Computed values

Mn2Si(P2O7)2 in C2/c, monoclinic, temperature: 600 K by r²SCAN+U → 50% quantile of the κ_L-weighted phonon frequency distribution 68 cm-1, 90% quantile of the κ_L-weighted phonon frequency distribution 607 cm-1
rhodonite (MnSiO3), temperature: 300 K by r²SCAN+U → 50% quantile of the κ_L-weighted phonon frequency distribution 55 cm-1, 90% quantile of the κ_L-weighted phonon frequency distribution 230 cm-1
SrPb2O2Se in P21/m, monoclinic, temperature: 600 K by DFT (r2SCAN) → 50% quantile of the κ_L-weighted phonon frequency distribution 35 cm-1, 90% quantile of the κ_L-weighted phonon frequency distribution 445 cm-1
CdI2-type TiCl2 in P-3m1, trigonal, temperature: 300 K by r²SCAN+U+rVV10 → 50% quantile of the κ_L-weighted phonon frequency distribution 68 cm-1, 90% quantile of the κ_L-weighted phonon frequency distribution 122 cm-1
KDy2Cl7 in P21/c, monoclinic, temperature: 300 K by r²SCAN+rVV10 → 50% quantile of the κ_L-weighted phonon frequency distribution 30 cm-1, 90% quantile of the κ_L-weighted phonon frequency distribution 111 cm-1
ordered Mg0.5Cd0.5O in Cm, monoclinic, temperature: 600 K by DFT (r2SCAN) → 50% quantile of the κ_L-weighted phonon frequency distribution 58 cm-1, 90% quantile of the κ_L-weighted phonon frequency distribution 219 cm-1
BaAl2P2 in P21/c, monoclinic, temperature: 600 K by DFT (r2SCAN) → 50% quantile of the κ_L-weighted phonon frequency distribution 37 cm-1, 90% quantile of the κ_L-weighted phonon frequency distribution 154 cm-1
ZnIn2TeSe3 in P1, triclinic, temperature: 600 K by r²SCAN+rVV10 → 50% quantile of the κ_L-weighted phonon frequency distribution 31 cm-1, 90% quantile of the κ_L-weighted phonon frequency distribution 60 cm-1
margarosanite (Ca2PbSi3O9), temperature: 300 K by DFT (r2SCAN) → 50% quantile of the κ_L-weighted phonon frequency distribution 42 cm-1, 90% quantile of the κ_L-weighted phonon frequency distribution 239 cm-1
Rb2Hf3OF12 in R-3m, rhombohedral, temperature: 600 K by DFT (r2SCAN) → 50% quantile of the κ_L-weighted phonon frequency distribution 49 cm-1, 90% quantile of the κ_L-weighted phonon frequency distribution 170 cm-1
δ-Pd2Al3 in P-3m1, at 600 K by DFT (r2SCAN) → 50% quantile of the κ_L-weighted phonon frequency distribution 59 cm-1, 90% quantile of the κ_L-weighted phonon frequency distribution 117 cm-1
VO2 in P-1, triclinic, temperature: 600 K by r²SCAN+U → 50% quantile of the κ_L-weighted phonon frequency distribution 82 cm-1, 90% quantile of the κ_L-weighted phonon frequency distribution 401 cm-1